Calculated properties

Co5AuAgIn5 (Cm) | PBEsol | ⟨d⟩ from the Co site to its 10 NNs 2.628 Å